First-principles data

At the r2SCAN+rVV10 level, melt-quenched amorphous N₅₅Si₄₅ (mass density 2.714 g cm⁻³) (remark: a learned potential made the glass) shows a specific heat capacity in the harmonic approximation at 100 K of 0.165 J g⁻¹ K⁻¹, a specific heat capacity in the harmonic approximation at 150 K of 0.324 J g⁻¹ K⁻¹, a specific heat capacity in the harmonic approximation at 200 K of 0.474 J g⁻¹ K⁻¹, a specific heat capacity in the harmonic approximation at 250 K of 0.603 J g⁻¹ K⁻¹, a specific heat capacity in the harmonic approximation at room temperature of 0.711 J g⁻¹ K⁻¹ and a specific heat capacity in the harmonic approximation at 400 K of 0.868 J g⁻¹ K⁻¹.
At the r2SCAN+rVV10 level, melt-quenched amorphous 68SnO₂–14ZnO–12HfO₂–6GeO₂ (mol%) (remark: a learned potential made the glass) shows a specific heat capacity in the harmonic approximation at 100 K of 0.155 J g⁻¹ K⁻¹, a specific heat capacity in the harmonic approximation at 150 K of 0.231 J g⁻¹ K⁻¹, a specific heat capacity in the harmonic approximation at 200 K of 0.291 J g⁻¹ K⁻¹, a specific heat capacity in the harmonic approximation at 250 K of 0.337 J g⁻¹ K⁻¹, a specific heat capacity in the harmonic approximation at room temperature of 0.370 J g⁻¹ K⁻¹ and a specific heat capacity in the harmonic approximation at 400 K of 0.413 J g⁻¹ K⁻¹.